one-shot HSE06 on r2SCAN+rVV10 orbitals and geometries gives a free-standing (111) film of 5 cation layers cut from monoclinic (P21/c) HfO2 (with 1 HF taken up on each face per 49 Å² cell) (remark: not checked against measurements; sensitive to the arrangement of H) a shift in bulk-based ionization potential from the bare-slab value (averaged over both surfaces) of 0.37 eV.
DFT (r2SCAN) predicts that a Zn atom (with a share of the trapped electrons; neighbours O at 1.99, 2.04, 2.04 and 2.19 Å; nearest metal In at 2.67 Å; 2.19 Å from the defect) at an O vacancy holding one H (charge -1; as H on metal; the missing O was bonded to 2 In, 1 Ga and 1 Zn; nearest metals In at 2.1 Å, Ga at 2.1 Å, Zn at 2.2 Å, In at 2.3 Å and Zn at 3.3 Å) in amorphous InGaZnO4 (remark: such values missed their lab check; a learned potential made the glass; it may ionize in a larger cell; metals trap two of the electrons, and in HSE06 such forms are almost never as stable as charge +1) has a ⁶⁷Zn NQCC (C_Q) of 9.0 MHz and an EFG asymmetry parameter η of 0.34.